Calculated properties

At the Boltzmann equation in r2SCAN level, CaZrGe2O7 (C2) shows an average frequency-normalised phonon linewidth at 300 K (Boltzmann transport, r2SCAN) of 11.75 %.
At the Boltzmann equation in r2SCAN level, YCuOSe (P4/nmm) shows an average frequency-normalised phonon linewidth at 300 K (Boltzmann transport, r2SCAN) of 13.05 %.
At the Boltzmann equation in r2SCAN+rVV10 level, As2Te2S (R-3m) shows an average frequency-normalised phonon linewidth at 300 K (Boltzmann transport, r2SCAN) of 39.34 %.
At the Boltzmann equation in r2SCAN+rVV10 level, ZnSeO3·H2O (P21/c) shows an average frequency-normalised phonon linewidth at 300 K (Boltzmann transport, r2SCAN) of 12.45 %.
According to Boltzmann equation in r2SCAN, OsKF6 (R-3, No. 148) has an average frequency-normalised phonon linewidth at 300 K (Boltzmann transport, r2SCAN) of 13.00 %.
According to Boltzmann equation in r2SCAN, Ag2MgGeO4 (I-4) has an average frequency-normalised phonon linewidth at 300 K (Boltzmann transport, r2SCAN) of 10.90 %.
According to Boltzmann equation in r2SCAN+rVV10, BaKPSe4 (Pnma, No. 62) has an average frequency-normalised phonon linewidth at 300 K (Boltzmann transport, r2SCAN) of 15.16 %.
According to Boltzmann equation in r2SCAN, Mg2VO3 (I4/mmm) (temperature: 300) has an average frequency-normalised phonon linewidth at 300 K (Boltzmann transport, r2SCAN) of 0.81 % and an off-diagonal share of the lattice thermal conductivity at 300 K from r2SCAN Boltzmann transport of 1.21 %.
At the Boltzmann equation in r2SCAN level, HgCuSe2 (P21/c, No. 14) (temperature: 300, grain: 20) shows an average frequency-normalised phonon linewidth at 300 K (Boltzmann transport, r2SCAN) of 15.64 %.
At the Boltzmann equation in r2SCAN level, TiMoN2 (P63/mmc) (temperature: 300) shows an average frequency-normalised phonon linewidth at 300 K (Boltzmann transport, r2SCAN) of 0.60 % and an off-diagonal share of the lattice thermal conductivity at 300 K from r2SCAN Boltzmann transport of 0.38 %.
According to Boltzmann equation in r2SCAN+rVV10, MoW7Se16 (P-6m2, No. 187) has an average frequency-normalised phonon linewidth at 300 K (Boltzmann transport, r2SCAN) of 0.20 % and an isotropically averaged lattice contribution to the thermal conductivity at 300 K (vdW-corrected r2SCAN) of 32.4 W/(m·K).
At the Boltzmann equation in r2SCAN level, InHgCuTe3 (C2221, No. 20) (temperature: 300) shows an average frequency-normalised phonon linewidth at 300 K (Boltzmann transport, r2SCAN) of 3.16 % and an off-diagonal share of the lattice thermal conductivity at 300 K from r2SCAN Boltzmann transport of 5.60 %.